First-principles data

Crystal & Space group & Functional & Remark & Result \\
\hline
monoclinic CrP$_{2}$O$_{7}$ & P2$_{1}$ & r2SCAN & the magnetic order is undecided & maximum local magnetic moment 1.71 μB; J$_{s}$ 0.19 T; FM stabilisation energy against the most favourable competing order 6 meV per magnetic atom \\
Ga4Bi3As & P-43m & r2SCAN+rVV10 & - & theoretical density 7.00 g/cm3; cohesive energy per atom 2.92 eV atom⁻¹; density of states at the Fermi level 0.03 per eV per atom \\